DFT results

1. Al4Co5Fe [P4/mmm, no. 123]: HSE net spin moment 0.6 Bohr magnetons per atom
2. Al5Sc4Ba [P4/mmm, no. 123]: GGA-PBEsol elastic tensor component C33 92.74 GPa, elastic tensor component C44 65.90 GPa, Poisson's ratio (Voigt–Reuss–Hill average) 0.318
3. Bi4Zr3Hf [Pmmn, no. 59], Ta substitutional on Hf, 1 of 4 replaced: HSE03 N(E) within ~0.4 eV of EF 0.502 states/eV per atom
4. YTi2Fe9 [R-3m], neutral Fe vacancy (12-fold site), 36-atom cell, from the pure elements: GGA-PBEsol (remark: doubtful: it relaxed to a cell whose proportions differ from the given one's by over 8%) formation enthalpy 1.4 eV